gaseous MoO2Cl2(thf) (thf: tetrahydrofuran) was studied in PBE0-D3(BJ), where its dipole moment equals 5.38 D, its HOMO energy equals -8.67 eV, its theoretical HOMO-LUMO gap equals 5.77 eV, its zero-point energy equals 338.4 kJ/mol, its standard entropy at 298 K equals 472 J/(mol K) and its harmonic wavenumber of the strongest infrared band equals 1020 cm-1.
Within PBE0-D3(BJ), gaseous Ge(thd)2 (thd: 2,2,6,6-tetramethyl-3,5-heptanedionato) is found to have a dipole moment of 3.54 D, a HOMO energy of -6.44 eV, a theoretical HOMO-LUMO gap of 5.17 eV, a zero-point energy of 1482.3 kJ/mol, a standard entropy at 298 K of 826 J/(mol K) and a harmonic wavenumber of the strongest infrared band of 1566 cm-1.